Simulation summary

formula; symmetry; functional; result
KSrAg2Te4; I4mm; hybrid DFT (HSE06); computed band gap 0.00 eV
B3 AlP; -; DFT (r2SCAN); "G-modulus 52 GPa; Young's modulus of elasticity 130 GPa"
ZrTe4; P2_1/m; HSE06 with spin-orbit coupling; "HSE06+SOC band gap 0.35 eV; E_inv (HSE06, negative for inverted bands) 0.43 eV; topological gap (HSE06) 0.00 eV"
MgHgS2; P-4m2; r2SCAN+rVV10; "mass density 5.01 g/cm^3; decomposition energy (negative if stable) 57 meV per atom; atomization energy per atom 3.09 eV per atom"